First-principles data

We ran r²SCAN+rVV10 on a surface Rh atom (bonded to 9 Rh, and to In of the adsorbate; level with the adsorbate-free surface's top heavy atom; one of 3 alike) beside reacted InCl3 (split into ClIn (on Rh) and 2 × Cl (on Rh)) on bare Rh(111) (coverage 1.01 per nm²) (remark: other products may be lower) and found that its shortest bond length Rh-Rh is 2.61 Å, its longest bond length Rh-Rh is 2.74 Å and its bond length Rh-In (to the adsorbate) is 2.66 Å.